When V5Ru3B12 (P-6m2) is calculated with r2SCAN, the magnetic moment is 0.00 μB/atom.
We ran r2SCAN on YIrB (P212121) and found that its magnetic moment is 0.00 μB/atom.
We ran r2SCAN+U on Li4SrLa15Co4O32 (C2) and found that its density is 6.71 g/cm³ and its energy above competing phases is -7 meV/atom.
When CeTiGe2 (P21/m) is calculated with r2SCAN, the formation energy is -0.72 eV/atom.
When V2NiIn5 (P4/mbm) is calculated with r2SCAN, the volume is 19.0 Å³/atom.
When LaRhAuZn (Pmma) is calculated with r2SCAN+rVV10, the formation energy is -0.67 eV/atom.
As measured, GeS2 (phase not stated) has a formation enthalpy of -125.4 kJ/mol (298 K). We ran r2SCAN+rVV10 on GeS2 (Cmce) (no spin) and found that its formation energy is -0.39 eV/atom.
When Zn2CoF6 (C2) is calculated with r2SCAN+U, the volume is 12.8 Å³/atom.
When CuMnVI6 (P-1) is calculated with r2SCAN+U+rVV10 (remark: the magnetic order is undecided), the magnetic moment is 0.33 μB/atom.
When LiScMg2Cr4Si4 (Pm) is calculated with r2SCAN, the largest atomic moment is 3.27 μB, the magnetisation is 0.86 T, the size of the spin polarisation at Fermi level is 11 % and the lead of parallel spins over the best other order is 5 meV per magnetic atom.
We ran PBEsol+DMFT at 600 K with a fixed double counting, paramagnetic on TaNbC2 (R-3m) and found that its paramagnet's gap by DMFT is 0.0 eV, its mass enhancement by DMFT is 1.04, its electronic heat capacity coefficient γ by DMFT, per formula unit is 3.3 mJ/(mol K²), its largest instantaneous local moment along one axis by DMFT is 1.66 μB and its paramagnet's largest lasting local moment along one axis by DMFT is 0.07 μB.
We ran r2SCAN on the (10-17) surface of BaSr5TiRu3SbO18 (R3) (remark: may be polar) and found that its surface energy is 0.97 J/m2.
When Cs4PH2I3 (Fmm2) is calculated with HSE06, the computed band gap is 3.19 eV.
When Mg4Mo2O9 (C2/c) is calculated with r2SCAN+U, the volume is 10.6 Å³/atom.
When La5Ti4OsO18 (R3) is calculated with r2SCAN+U, the computed band gap is 0.87 eV.
We ran r2SCAN+U on Al3CrO6 (R3) and found that its largest atomic moment is 2.42 μB, its magnetisation is 0.00 T and its lead of parallel spins over the best other order is -1.6 meV per magnetic atom.
We ran r2SCAN on Mn2CoPt (P4/mmm) and found that its formation energy is -0.41 eV/atom.
When MgSnSe (P-3m1) is calculated with r2SCAN+rVV10, the volume is 27.9 Å³/atom.
When ZrFeRu2B2 (P-6m2) is calculated with r2SCAN, the volume is 12.9 Å³/atom.
We ran r2SCAN+rVV10 on VPt2Sb3 (P21/m) and found that its computed band gap is 0.00 eV.
We ran r2SCAN on pyrite-type palladium diarsenide and found that its bulk modulus is 122 GPa.
We ran r2SCAN on Sc4Mg3Ag3 (P4/nmm) and found that its volume is 20.9 Å³/atom.
We ran r2SCAN+U on CuVF4 (P21) and found that its density is 4.03 g/cm³ and its energy above competing phases is 137 meV/atom.
When HoCrCoSi2 (P4/nmm) is calculated with r2SCAN, the bulk modulus is 130 GPa.
We ran HSE06 fit to orders on NaFe5O8 (P4332) (transition: Curie) and found that its mean-field Curie temperature by the fit to orders in HSE06 is 1003 K, its Curie-Weiss temperature by the fit to orders in HSE06 is -996 K, its magnon bandwidth by the fit to orders in HSE06 is 123 meV and its spin-wave stiffness by the fit to orders in HSE06 is 925 meV Å².
When Mg2ZnO3 (Cmc21) is calculated with HSE06, the computed band gap is 4.31 eV.
When MnTiN2 (P3m1) is calculated with HSE06, the computed band gap is 1.56 eV.
When Sc3WO6 (R-3) is calculated with r2SCAN+U, the computed band gap is 2.67 eV.
When CrP2N5 (P-1) is calculated with r2SCAN+rVV10, the magnetic moment is 0.00 μB/atom.
In experiments on Zr0.8Y0.4O2.2 (alloy, cubic, Fm-3m), the density is 5.75 g/cm³ (single crystal, 298 K). We ran r2SCAN on Y2Zr4O11 (C2/m) and found that its density is 5.74 g/cm³, its energy above competing phases is 29 meV/atom and its cohesive energy is 7.44 eV/atom.
We ran r2SCAN on CaZnSnN2 (Pnma) and found that its magnetic moment is 0.00 μB/atom.
We ran r2SCAN on CaTa2Ni4 (P4/mmm) and found that its volume is 16.8 Å³/atom.